DFT results

At the DFT (r2SCAN) level, Gd2NbO5 in C2/m shows an atomic volume of 14.1 Å³ per atom.

At the DFT (r2SCAN) level, half-Heusler MnIrSb shows an atomic volume of 19.1 Å³ per atom.

At the hybrid DFT (HSE06) level, monoclinic Li₅SiP₃ in No. 14 shows an atomic volume of 15.2 Å³ per atom.

At the DFT (r2SCAN) level, monoclinic Ba₃N₁₀ in No. 12 shows an atomic volume of 17.8 Å³ per atom.